First-principles data

AgSc2AsSe2 (space group I-4m2), +1% strain applied along the [100] axis by revTPSS → strain energy per atom 0.186 meV per atom, σ (uniaxial, tension positive) 0.182 GPa
YPt2Ga3 (space group P6/mmm) by HSE06 → calculated energy band gap 0.0 eV
MgPbSn4Se6 (space group P2/m), +1.2% shear strain between [001] and [010] by LDA → calculated energy band gap 0.0 eV
chalcopyrite CuAlSe2 (space group I-42d) by r2SCAN → bulk elastic modulus 72 GPa; vs lab value: bulk modulus = 84 GPa (chalcopyrite)